Simulation summary

compound; symmetry; case; method; remark; result
MoSi₂(101̄1) surface reaction SiH₂Br* → SiH₂* + Br* (hexagonal crystal structure, Si-terminated slab); -; -; harmonic transition-state theory on r²SCAN+rVV10//rev-vdW-DF2; the same calculation in rev-vdW-DF2 missed its lab check on barriers; "log10 k_fwd (s⁻¹) at 200 °C 12.0; log10 k_fwd (s⁻¹) at 300 °C 12.1; log10 k_fwd (s⁻¹) at 400 °C 12.1"
MnCl2(10-14); -; top Mn atom (originally bonded to 5 Cl) carrying 1 CO, 1.58 nm² cell; r²SCAN+rVV10; -; "Bader charge q of the manganese atom 1.43 e; total ligand charge from Bader analysis 0.01 e; distance the Mn atom is displaced outwards 0.17 Å; shortest Mn-surface bond distance, d_min 2.44 Å; number of surface atoms still bonded to the Mn atom 5"
polar o-ZrO₂ with 6.25% of the cations replaced by Ce; -; (111) film biaxially strained by +2%, one Zr₃₀Ce₂O₆₄ SQS, P reversal in 32 f.u., lowest path found, path unconstrained; DFT-PBEsol; not checked against measurements; ferroelectric switching energy barrier 15.8 meV per formula unit
α-quartz SiO2; P3221; Ge on Si's site next to a vacancy of O, charge +2, atom: O with 3 Si at 1.77 to 1.82 Å, 1.8 Å from the defect; r²SCAN ΔSCF; "such values missed their lab check; an unsure alignment"; "ΔE_B(O 1s) relative to the perfect crystal 3.51 eV; initial-state term of ΔE_B(O 1s) (defective minus perfect crystal) 3.90 eV"
gaseous Ti(CF3)Cl3; -; name: trichloro(trifluoromethyl)titanium; ωB97M-V//ωB97X-D3(BJ); -; "F(2p) character of the hole left by vertical ionisation 38 %; Ti(3d) character of the hole left by vertical ionisation 24 %; C(2p) character of the hole left by vertical ionisation 20 %; C(2s) character of the hole left by vertical ionisation 9 %; vacated-MO fraction outside the free atoms' occupied AO shells (vertical ionization) 5 %; root-mean-square radius of the orbital emptied on vertical ionisation 1.5 Å"
Cu; Fm-3m; coherent twin boundary on (111), under 3% compressive strain along the plane's normal, counting the work against that constant stress; DFT (r2SCAN); rough; excess volume per unit fault area, ΔV/A 0.01 Å
TiBr₂/TiSi₂(021) adsorption system (C49 phase, Si outermost layer, axes ordered a < c < b); -; -; rev-vdW-DF2; -; "q_Bader(ads) 0.24 e; adsorbate-induced work function change, one adsorbate per 1.36 nm² 0.30 eV; wavenumber of the stiffest harmonic adsorbate mode 324 cm-1"
wurtzite AlN with 12.5% Zn on the cation sublattice compensated by V_N on 4.17% of N sites; -; stress-free, single Al₄₂Zn₆N₄₆ special quasirandom structure, collective polarization reversal through the hexagonal-BN-like intermediate; HSE06 on r²SCAN+rVV10 geometries; -; computed energy band gap (at the transition state) 1.14 eV
gas-phase EI fragmentation pathway TiOI + e⁻ → TiI + O⁺ + 2e⁻; -; -; r²SCAN-D4//ωB97X-D3(BJ); not checked against measurements; thermochemical threshold E_th(0 K) 20.81 eV
hydrogen-terminated silicon (111) with one hydrogen atom on every surface atom; -; band of the antisymmetric C-H stretch of CH3 bonded to Si (6 modes per cell) at the reacting site after the step Si-H* + SiMe3(NMe2) → Si-SiMe3* + HNMe2, supercell cross-section 1.2 nm²; r²SCAN+rVV10; "not checked against measurements; this method's intensities are noisy on Si and Ge, and weak ones by twofold or more; the product may have lower forms"; IR intensity per cell from the dynamic dipole normal to the surface 17 km/mol
one Pt atom on free-standing graphene bearing a double vacancy with 4 rim substitutions alternating between N and O; -; -; rev-vdW-DF2 on r²SCAN+rVV10 geometries; "not checked against measurements; a trap on the path costs more to leave; leaving the opening costs more; this method shows no barrier at that structure"; ΔE‡ for passage through the sheet, relative to the landing site -0.12 eV
dissociative attachment process e + SiBrI₃ → I + SiBrI₂⁻ in the gas phase; -; -; ωB97M-V//ωB97X-D3(BJ); not checked against measurements; thermochemical threshold E_th(0 K) -0.48 eV
an isolated pair of neutral Si and Nb atoms; -; lowest electronic state found, spin-unrestricted; scalar-relativistic r²SCAN; -; "expectation value of S² at a separation of 1.8 Å 3.78; expectation value of S² at a separation of 2 Å 3.83"
ferroelectric Pca2_1 HfO₂(001) film sandwiched between Pt(111) electrodes under short-circuit conditions; -; 8 cation layers thick, fcc Pt strained to match the film, abrupt interfaces, single domain, polarization referenced to cubic fluorite; RPBE on r²SCAN+rVV10 geometries; "not checked against measurements; the electrode is strained by up to 6.2%; an electrode reconstructed"; internal electric field along the film normal (positive along the polarization) 1.4 MV/cm
gas-phase electron-impact dissociative ionization Ta(SiH₃)Cl₄ + e⁻ → SiH₃⁺ + TaCl₄ + 2e⁻; -; -; r²SCAN-D4//ωB97X-D3(BJ); not checked against measurements; thermochemical threshold E_th(0 K) 10.17 eV
orthorhombic NiSi; No. 62; free-standing (100) nanofilm (thickness 0.77 nm), slab of 12 atomic layers cleaved to leave Si 0.87 Å above the underlying Ni plane on each face, upper face carrying an ordered array of 5.4 Cl adatoms per nm²; DFT (r2SCAN); -; N(E_F) per atom of the conductor 0.361 states/(eV atom)